r²SCAN gives FeGaPtRu (F-43m) an incompressibility of 220 GPa.
r²SCAN predicts that La2CuGe2 (C2/m) has an incompressibility of 71 GPa.
r2SCAN+rVV10 gives C6H6BFO2 (P21/c) an incompressibility of 15 GPa.
r2SCAN+rVV10 gives As2AuBa2Cu (P-6m2) an incompressibility of 60 GPa.
r²SCAN gives As7GeTi4 (Pm) an incompressibility of 118 GPa.
r2SCAN+rVV10 gives ordered In0.5Al0.5Se (I4/mcm) an incompressibility of 38 GPa.
r²SCAN gives BiNbSn (Fddd) an incompressibility of 101 GPa.
r²SCAN gives Y4GeS3 (I4/mmm) an incompressibility of 89 GPa.